DFT results

YAuNiGe2 (I-4m2)
functional: GGA-PBEsol
remark: without LO-TO splitting
highest zone-center phonon: 278 cm⁻¹

rhombohedral In3Ga3AlP7 (#160)
functional: r²SCAN
remark: without LO-TO splitting
highest zone-center phonon: 454 cm⁻¹